[transition-state theory with Eckart tunneling on ωB97M-V//ωB97X-D3(BJ)] the gas-phase protolysis RhCl(PF3)2 + HCOOH → Rh(HCOO)(PF3)2 + HCl (remark: this method missed its lab check on rates; overstated, as the saddle lies below the reactants): log10 of the reaction probability per collision (100 °C, high-pressure limit) = -1.8, log10 of the reaction probability per collision (200 °C, high-pressure limit) = -2.6, log10 of the reaction probability per collision (300 °C, high-pressure limit) = -3.2, log10 of the reaction probability per collision (400 °C, high-pressure limit) = -3.5
[r²SCAN] Sn-doped GaN (P63mc, 1.39% of Ga sites substituted, 6.1×10²⁰ cm⁻³), periodic doping, neutral charge state, lattice vectors held at pristine r2SCAN values, 3m symmetry at the dopant (remark: not checked against measurements): mean nearest-neighbor distance of Sn = 2.055 Å, shortest nearest-neighbor distance of Sn = 2.052 Å, longest nearest-neighbor distance of Sn = 2.063 Å, displacement of Sn from the lattice site = 0.01 Å, mean nearest-neighbor distance of the replaced atom in the undoped host = 1.948 Å